Computed values

Formula  System  Functional  Wiberg bond index between Cu and the ligand C atom
aqueous species Cu(CN)3²⁻  trigonal planar, singlet, ligand bound by 3 C; ligand, in any protonation state: cyanide  ωB97M-V/SMD//B3LYP-D4 with no outer waters  0.31